Fe2CoPd(110) surface [P4/mmm], 3.8 Å thin film / DFT-PBEsol / magnetization M 2.00 μ_B/atom
FeB, (010) surface slab, thickness: approx. 7 Å / DFT-PBE (remark: doubtful) / magnetization M 0.62 μ_B/atom
CoSi2, (110) film, about 9 Å thick, with Mo for the outermost Si / DFT-PBEsol / magnetization M 0.04 μ_B/atom
Mn2SiGe(100) surface [P21], 4.6 Å thin film / DFT-PBE / magnetization M 1.19 μ_B/atom